Simulation summary

K2NpTe3 (C2/m)
functional: r²SCAN+rVV10
calculated bandgap energy: 1.12 eV

VNi6Pt (P-6m2)
functional: DFT-r2SCAN
L*: 85
CIE a*: 0.00
CIE 1976 b* coordinate: 2
chroma C*: 2